DFT results

Compound	Symmetry	Functional	Result
BaLaPt10	Pmmm, orthorhombic	r²SCAN	formation energy -0.70 eV/atom
Fr2RbYbF6	Fm-3m, cubic	r²SCAN	Bader partial charge averaged over Fr sites 0.94 e; Bader partial charge averaged over Rb sites 0.90 e; Bader partial charge averaged over Yb sites 2.29 e; Bader partial charge averaged over F sites -0.84 e
K4BiSc3O8	R-3m, rhombohedral	r²SCAN	in-plane (ab) hole effective mass 1.2 m_e; hole eff. mass (c direction) 10 m_e
ZnMnO2	I-42d, tetragonal	HSE	highest Mn on-site moment magnitude within atom-centered spheres 4.03 Bohr magnetons
HgMn(SeCN)4	I-4, tetragonal	r²SCAN	principal EFG component V_zz at the N site -3.90 ×10²¹ V/m²; EFG asymmetry parameter η at the N site 0.42; magnitude of the N quadrupole coupling constant 1.93 MHz; highest N NQR frequency 1.64 MHz; principal EFG component V_zz at the Se site 52.3 ×10²¹ V/m²; EFG asymmetry parameter η at the Se site 0.65
EuBiO2I	P21/m	r²SCAN	cell volume per atom 24.5 Å3/atom
MoNiB	Pnma	r²SCAN	compression modulus 310 GPa
ErPtGe2	Immm, orthorhombic	r²SCAN	shear modulus 55.4 GPa; E-modulus 145 GPa; Poisson's ratio 0.31; volumetric mass density 11.1 g/cm^3; B 126 GPa; universal elastic anisotropy (A_U) 0.60
Ni(OH)F	R3m	r2SCAN+U+rVV10	m_e* (∥ ab) 1.6 m_e; conduction-band effective mass along c 2.1 m_e
La2Au4InSn3	P-4m2, tetragonal	r²SCAN	formation energy -0.69 eV/atom
Dy6Ni2Ga	Immm, orthorhombic	r²SCAN	real part of the dielectric function at 633 nm -4.0; imaginary part of the dielectric constant at a wavelength of 633 nm 20
CoNi6Zn3	P2_1/m, monoclinic	r²SCAN	J_s 0.42 T; degree of spin polarisation at the Fermi energy -49 %
CsNaRuCl6	C2, monoclinic	r2SCAN+rVV10	shortest Ru–Cl bond length 2.33 Å; shortest Na–Cl bond length 2.73 Å; shortest Cs–Cl bond length 3.39 Å
Sr2Ge2Sb	P4/mbm	r2SCAN+rVV10	hyperbolic spectral bandwidth Δ(ħω) 0.03 eV; average interband contribution to Im(ε) in the 800–2500 nm range 23
Ba2Cu2USe5	C2/m, monoclinic	r2SCAN+rVV10	effective hole mass parallel to b 0.64 m_e; effective mass of holes at 4° to the a-axis 3.3 m_e; effective mass of holes at 4° to the ab-plane normal 39 m_e
Ba2Cu6P3	P-62m, hexagonal	r²SCAN	shortest Cu–P bond length 2.27 Å; shortest Ba–Cu bond length 3.33 Å